Computed values

Q: What does r2SCAN meta-GGA give for Ba2Pd4AgGa3 (space group P-4m2)?
A: The volume is 21.6 Å³/atom.

Task: estimate the r2SCAN meta-GGA result for VW2Al8 (space group C2/m).
Answer: states at the Fermi level 0.36 per eV per atom